TiNbC (P3m1, No. 156), (11$\bar{2}$0) slab, 6.1 Å film by r2SCAN meta-GGA => work function Φ 3.22 eV
B1 CdO, H dopant on an O site, 1 in 16 by WC => computed width of the largest electronic gap close to E$_{F}$ 0.426 eV, computed E$_{LUMO}$ − E$_{HOMO}$ 0.000 eV [lab value: undoped CdO (Fm-3m): optical gap 2.5 eV]